1. K8BC7 (space group P1), middle pair: HSE12 calculated maximum bandgap in the neighbourhood of the Fermi energy 2.119 eV, calculated highest occupied to lowest unoccupied eigenvalue gap 2.119 eV, net spin magnetization integrated over the cell 2 μ_B, maximum spin magnetic moment on a single atom 0.169 μ_B